## Bi6Te5Se (space group P3m1), ε_[1-100] = +2%, uniaxial
PBE+D3(BJ) results
remark: doubtful: the gap is so narrow that the bands may be crossed or inverted
calculated VBM–CBM gap: 0.03 eV